{"compound": "monoclinic HfO2", "system": "interstitial N atom next to a substitutional Nb impurity at the Hf site, charge +1, spin 1/2, about C1 symmetry, nucleus: Nb with 7 O at 1.98 to 2.29 Å and 1 N at 2.09 Å, part of the defect, 2.09 Å from the atom with the most spin", "method": "r2SCAN on HSE06 geometries", "remark": "transition-metal guests' couplings missed their lab check; this charge is never the stable one; in a test radical the isotropic part was over 25% off the all-electron value", "A_iso(⁹³Nb) [MHz]": -27.9, "dipolar ⁹³Nb hyperfine coupling T (A∥ = A_iso + 2T) [MHz]": 2.50}